Computed values

Formula, Symmetry, Method, Remark, Minimum distance from Cu to any other atom [Å]
NbCuO₃, No. 12, GGA-PBE, -, 1.856
CuCr2S4, C2/m, GGA-PBE, not the ground state, 2.378